ligand-exchange reaction ZrF<sub>4</sub> + Al(N(CH<sub>3</sub>)<sub>2</sub>)3 → Zr(N(CH<sub>3</sub>)<sub>2</sub>)F<sub>3</sub> + Al(N(CH<sub>3</sub>)<sub>2</sub>)2F in the gas phase; PW6B95-D3(BJ)//ωB97X-D3(BJ) (remark: not checked against measurements); 298 K reaction enthalpy: -5.1 kJ mol⁻¹
gas-phase ligand exchange Ru(CH<sub>2</sub>CHCH<sub>2</sub>)<sub>2</sub>(cod) + Al(CH<sub>3</sub>)<sub>3</sub> → Ru(CH<sub>2</sub>CHCH<sub>2</sub>)(CH<sub>3</sub>)(cod) + Al(CH<sub>2</sub>CHCH<sub>2</sub>)(CH<sub>3</sub>)<sub>2</sub>, cod: 1,5-cyclooctadiene; PW6B95-D3(BJ)//ωB97X-D3(BJ) (remark: not checked against measurements); 298 K reaction enthalpy: 126.2 kJ mol⁻¹
protolytic elimination of HBr from SiBr<sub>4</sub> + CH<sub>3</sub>CH(CH<sub>3</sub>)OH to form SiBr<sub>3</sub>OCH(CH<sub>3</sub>)<sub>2</sub> in the gas phase; CCSD(T)//ωB97X-D3(BJ); 298 K reaction enthalpy: -43.2 kJ mol⁻¹
O-transfer channel of the gas-phase IrCl₃ + N₂O reaction leading to IrOCl₃ + N₂; PBE0-D3(BJ)//ωB97X-D3(BJ) (remark: the same calculation in ωB97M-V missed its lab check on transition metals' reaction enthalpies; strong spin-orbit coupling is left out); 298 K reaction enthalpy: -164.4 kJ mol⁻¹
gas-phase insertion reaction of SiF<sub>2</sub> with Pt(CH<sub>3</sub>)<sub>2</sub>(CO)<sub>2</sub> giving Pt(SiF<sub>2</sub>CH<sub>3</sub>)(CH<sub>3</sub>)(CO)<sub>2</sub>; r2SCAN-D4//ωB97X-D3(BJ) (remark: the same calculation in ωB97M-V missed its lab check on transition metals' reaction enthalpies); 298 K reaction enthalpy: -252.4 kJ mol⁻¹
gas-phase insertion reaction of SiF<sub>2</sub> with Ti(CH<sub>3</sub>)Cl<sub>3</sub> giving Ti(SiF<sub>2</sub>CH<sub>3</sub>)Cl<sub>3</sub>; r2SCAN-D4//ωB97X-D3(BJ) (remark: the same calculation in ωB97M-V missed its lab check on transition metals' reaction enthalpies); 298 K reaction enthalpy: -144.5 kJ mol⁻¹
gas-phase ligand-exchange reaction TiH<sub>2</sub>Br<sub>2</sub> + AlH<sub>3</sub> → TiH<sub>3</sub>Br + AlH<sub>2</sub>Br; PBE0-D3(BJ)//ωB97X-D3(BJ) (remark: not checked against measurements); 298 K reaction enthalpy: 47.4 kJ mol⁻¹
the gas-phase abstraction Si(CH3)3(N(CH3)2) + CF3 → Si(CH3)3(N(CH2)(CH3)) + CHF3; ωB97M-V//ωB97X-D3(BJ); 298 K reaction enthalpy: -68.0 kJ mol⁻¹; Gibbs free energy of reaction at 100 °C and 1 bar: -70.0 kJ mol⁻¹; Gibbs free energy of reaction at 200 °C and 1 bar: -70.7 kJ mol⁻¹; Gibbs free energy of reaction at 300 °C and 1 bar: -71.5 kJ mol⁻¹; Gibbs free energy of reaction at 400 °C and 1 bar: -72.3 kJ mol⁻¹
protolytic elimination of H<sub>2</sub> from SiH(CH<sub>3</sub>)<sub>3</sub> + CH<sub>3</sub>CH<sub>2</sub>OH to form Si(CH<sub>3</sub>)<sub>3</sub>(OCH<sub>2</sub>CH<sub>3</sub>) in the gas phase; r2SCAN-D4//ωB97X-D3(BJ); 298 K reaction enthalpy: -102.5 kJ mol⁻¹
protolytic elimination of HCl from W(CH<sub>3</sub>O)<sub>3</sub>Cl<sub>2</sub> + CH<sub>3</sub>OH to form W(CH<sub>3</sub>O)<sub>4</sub>Cl in the gas phase; r2SCAN-D4//ωB97X-D3(BJ) (remark: the same calculation in ωB97M-V missed its lab check on transition metals' reaction enthalpies; strong spin-orbit coupling is left out); 298 K reaction enthalpy: 16.0 kJ mol⁻¹
protolytic elimination of HF from RuOF<sub>3</sub>I + HI to form RuOF<sub>2</sub>I<sub>2</sub> in the gas phase; CCSD(T)//ωB97X-D3(BJ) (remark: the same calculation in ωB97M-V missed its lab check on transition metals' reaction enthalpies); 298 K reaction enthalpy: -94.8 kJ mol⁻¹
gas-phase reaction Hf(CH3O)3Cp + Si(OH)3(Si(OH)3) → Hf(Si(OH)3)(CH3O)2Cp + Si(OH)3(OCH3), second reactant: a molecular model of an oxygen vacancy, which is an Si-Si bond; surface modeled: silica; PW6B95-D3(BJ)//ωB97X-D3(BJ) (remark: not checked against measurements); 298 K reaction enthalpy: 18.0 kJ mol⁻¹
gas-phase ligand-exchange reaction HfI<sub>4</sub> + GeH<sub>4</sub> → HfHI<sub>3</sub> + GeH<sub>3</sub>I; ωB97M-V//ωB97X-D3(BJ) (remark: not checked against measurements); 298 K reaction enthalpy: 108.9 kJ mol⁻¹; Gibbs free energy of reaction at 100 °C and 1 bar: 94.1 kJ mol⁻¹; Gibbs free energy of reaction at 200 °C and 1 bar: 89.2 kJ mol⁻¹; Gibbs free energy of reaction at 300 °C and 1 bar: 84.2 kJ mol⁻¹; Gibbs free energy of reaction at 400 °C and 1 bar: 79.0 kJ mol⁻¹
gas-phase protolysis Pt(CH3)3Cp + CH3OH → Pt(CH3O)(CH3)3 + CpH; PBE0-D3(BJ)//ωB97X-D3(BJ) (remark: the same calculation in ωB97M-V missed its lab check on transition metals' reaction enthalpies); 298 K reaction enthalpy: 143.6 kJ mol⁻¹
protolytic elimination of HCl from SnCl<sub>2</sub> + CH<sub>3</sub>CH<sub>2</sub>OH to form Sn(CH<sub>3</sub>CH<sub>2</sub>O)Cl in the gas phase; PBE0-D3(BJ)//ωB97X-D3(BJ); 298 K reaction enthalpy: 52.9 kJ mol⁻¹
the gas-phase insertion MoH2(EtCp)2 + SiH2 → MoH(EtCp)2(SiH3); ωB97M-V//ωB97X-D3(BJ) (remark: this method missed its lab check on transition metals' reaction enthalpies); 298 K reaction enthalpy: -267.4 kJ mol⁻¹; Gibbs free energy of reaction at 100 °C and 1 bar: -203.3 kJ mol⁻¹; Gibbs free energy of reaction at 200 °C and 1 bar: -186.1 kJ mol⁻¹; Gibbs free energy of reaction at 300 °C and 1 bar: -168.9 kJ mol⁻¹; Gibbs free energy of reaction at 400 °C and 1 bar: -151.9 kJ mol⁻¹
gas-phase ligand exchange Zn(C2H5)2 + Al(N(CH3)2)3 → Zn(N(CH3)2)(C2H5) + Al(N(CH3)2)2(C2H5); PW6B95-D3(BJ)//ωB97X-D3(BJ) (remark: not checked against measurements); 298 K reaction enthalpy: 50.5 kJ mol⁻¹
ligand-exchange reaction IrCl(CO)<sub>3</sub> + Al(N(CH<sub>3</sub>)<sub>2</sub>)3 → Ir(N(CH<sub>3</sub>)<sub>2</sub>)(CO)<sub>3</sub> + Al(N(CH<sub>3</sub>)<sub>2</sub>)2Cl in the gas phase; ωB97M-V//ωB97X-D3(BJ) (remark: not checked against measurements); 298 K reaction enthalpy: 20.4 kJ mol⁻¹; Gibbs free energy of reaction at 100 °C and 1 bar: 16.7 kJ mol⁻¹; Gibbs free energy of reaction at 200 °C and 1 bar: 15.7 kJ mol⁻¹; Gibbs free energy of reaction at 300 °C and 1 bar: 14.8 kJ mol⁻¹; Gibbs free energy of reaction at 400 °C and 1 bar: 13.8 kJ mol⁻¹
gas-phase ligand-exchange reaction RuH<sub>2</sub>Cl<sub>2</sub> + AlH<sub>3</sub> → RuH<sub>3</sub>Cl + AlH<sub>2</sub>Cl; PW6B95-D3(BJ)//ωB97X-D3(BJ) (remark: not checked against measurements; a species has a lower, rearranged form; a species is a high-lying singlet, not what would really form); 298 K reaction enthalpy: -42.2 kJ mol⁻¹
Ta(CH<sub>3</sub>)<sub>3</sub>Cl + CH<sub>3</sub>Cl abstraction channel of the gas-phase Ta(CH<sub>3</sub>)<sub>3</sub>Cl<sub>2</sub> + CH<sub>3</sub> reaction; PBE0-D3(BJ)//ωB97X-D3(BJ) (remark: the same calculation in ωB97M-V missed its lab check on transition metals' reaction enthalpies; strong spin-orbit coupling is left out); 298 K reaction enthalpy: 69.3 kJ mol⁻¹
gas-phase oxidative addition RhCp + HF → RhHCpF; PW6B95-D3(BJ)//ωB97X-D3(BJ) (remark: the same calculation in ωB97M-V missed its lab check on transition metals' reaction enthalpies); 298 K reaction enthalpy: -99.4 kJ mol⁻¹
gas-phase silylation reaction WOF<sub>4</sub> + SiHCl<sub>3</sub> → WO(SiCl<sub>3</sub>)F<sub>3</sub> + HF; ωB97M-V//ωB97X-D3(BJ) (remark: not checked against measurements); 298 K reaction enthalpy: 131.2 kJ mol⁻¹; Gibbs free energy of reaction at 100 °C and 1 bar: 135.1 kJ mol⁻¹; Gibbs free energy of reaction at 200 °C and 1 bar: 136.9 kJ mol⁻¹; Gibbs free energy of reaction at 300 °C and 1 bar: 138.8 kJ mol⁻¹; Gibbs free energy of reaction at 400 °C and 1 bar: 140.6 kJ mol⁻¹
gas-phase protolysis Ti(N(CH3)2)2Cl2 + CH3OH → Ti(N(CH3)2)2(CH3O)Cl + HCl; r2SCAN-D4//ωB97X-D3(BJ) (remark: the same calculation in ωB97M-V missed its lab check on transition metals' reaction enthalpies); 298 K reaction enthalpy: 16.7 kJ mol⁻¹
the gas-phase silylation Ta(CH3O)5 + Si2H6 → Ta(CH3O)4(SiH3) + SiH3OCH3; PW6B95-D3(BJ)//ωB97X-D3(BJ) (remark: not checked against measurements); 298 K reaction enthalpy: 35.6 kJ mol⁻¹